* reaction Ru(cymene)(tmm)* → Ru(CH2C(CH)CH2)(cymene)* + H* on Ru(0001) precovered with 5.0 O per nm², 1.59 nm² cell, cymene: p-cymene, tmm: trimethylenemethane: harmonic transition-state theory on optB88-vdW//rev-vdW-DF2 (remark: the same calculation in rev-vdW-DF2 missed its lab check on clean surfaces' barriers; the barrier may be too low, as DFT didn't follow the whole path; may be too fast, as any rise to the separated fragments isn't counted) log10 of the forward rate constant in s⁻¹ at 200 °C 8.2, log10 of the forward rate constant in s⁻¹ at 300 °C 9.1, log10 of the forward rate constant in s⁻¹ at 400 °C 9.8
* the reaction Zr(cyclo[C(CH3)CHCCHCH])(CH3O)(MeCp)(CH3)* → Zr(CH3O)(MeCp)(CH3)* + cyclo[C(CH3)CHCCHCH]* on Al-terminated D023-ZrAl3(110): harmonic transition-state theory on r2SCAN+rVV10//rev-vdW-DF2 (remark: the same calculation in rev-vdW-DF2 missed its lab check on barriers) log10 of the forward rate constant in s⁻¹ at 200 °C 9.7, log10 of the forward rate constant in s⁻¹ at 300 °C 10.5, log10 of the forward rate constant in s⁻¹ at 400 °C 11.0, log10 k$_{b}$ (s⁻¹ per site, unit coverages) at 300 °C 8.7
* the reaction Rh(CH2CHCH2)(CO)2* → Rh(CH2CHCH)(CO)2* + H* on Rh(111) precovered with 9.9 H per nm², 1.01 nm² cell: harmonic transition-state theory on optB88-vdW//rev-vdW-DF2 (remark: the same calculation in rev-vdW-DF2 missed its lab check on clean surfaces' barriers; the barrier may be too high, as the path starts above the reactants' lowest state; may be too fast, as any rise to the separated fragments isn't counted) log10 of the forward rate constant in s⁻¹ at 200 °C -1.2, log10 of the forward rate constant in s⁻¹ at 300 °C 1.1, log10 of the forward rate constant in s⁻¹ at 400 °C 2.6, log10 of the probability of reaction per impinging gas molecule at 300 °C, provided the layer does not block it 0.0
* reaction WH2Cp2* → WH2(cyclo[CCHCHCHCH])(Cp)* + H* on W(110): harmonic transition-state theory on optB88-vdW//rev-vdW-DF2 (remark: the same calculation in rev-vdW-DF2 missed its lab check on barriers; an adsorbate's ring lies on the surface, and has nearly left its metal; it probably has a faster way to split) log10 of the forward rate constant in s⁻¹ at 200 °C 6.4, log10 of the forward rate constant in s⁻¹ at 300 °C 7.7, log10 of the forward rate constant in s⁻¹ at 400 °C 8.6, log10 k$_{b}$ (s⁻¹ per site, unit coverages) at 300 °C -0.2